Calculated properties

Within GGA-PBEsol, the (11-20) face of Co₃PdPt (space group R3m, #160) (5.3 Å thick film) is found to have an electron work function of 4.73 eV. A (010)-oriented film of CoFeSi (about 7 Å thick, with rhodium in place of the outermost cobalt) was studied in r²SCAN (remark: doubtful), where its electron work function equals 4.88 eV. The (10-10) surface of TaIrCo (space group P63/mmc) (14.6 Å film) was studied in GGA-PBEsol, where its electron work function equals 3.88 eV. Within r2SCAN+SOC, the (100) face of BiGa₂Sn₂ (space group P4/mbm, #127) (8.6 Å thick film) is found to have an electron work function of 4.23 eV. The (110) surface of W3Cr2 (space group P4/mmm) (8.6 Å film) was studied in r²SCAN, where its electron work function equals 4.87 eV. Within r²SCAN, the (11-20) face of CoCu₃Ni₄ (space group P3m1, #156) (4.9 Å thick film) is found to have an electron work function of 4.36 eV. Within HSE, the (10-10) face of NZr₃ (space group R-3c, #167) (8.1 Å thick film) is found to have an electron work function of 3.02 eV. The (11-20) face of C₄MoTaZr₂ (space group R3m, #160) (8.0 Å thick film) was studied in GGA-PBEsol, where its electron work function equals 3.65 eV. The (001) face of O₃VZn (space group Pnma, #62) (5.0 Å thick film) was studied in AM05, where its electron work function equals 4.17 eV. Within r²SCAN, the (101) surface of SrNi4Sn2 (space group I4/mcm) (10.9 Å film) is found to have an electron work function of 3.63 eV. Within optB88-vdW, a (10-10)-oriented film of GeNi₃Si₂Ti₃ (thickness t ≈ 10 Å (ordered-cell indices), Pb substitution at the outermost Si sites) is found to have an electron work function of 3.73 eV. A neutral vacancy on the Se sublattice (v_Se) (site 3 of 3) in a sheet of Se₃V₂ (simulation box of 30 atoms) was studied in LDA, where its electron work function equals 5.13 eV. The (110) face of Fe₂MnNi₂Pd (space group P4mm, #99) (5.5 Å thick film) was studied in r²SCAN, where its electron work function equals 4.49 eV. Within r²SCAN, the (001) face of Ga₂Ni₅Pt₂ (space group C2/m, #12) (11.0 Å thick film) is found to have an electron work function of 5.06 eV. Within HSE, the (100) face of MgPd₄Pt (space group Cmmm, #65) (3.9 Å thick film) is found to have an electron work function of 4.59 eV. Within HSE, a (100) film of Ag8Ge (about 9 Å thick, with Au for the outermost Ag) is found to have an electron work function of 4.85 eV.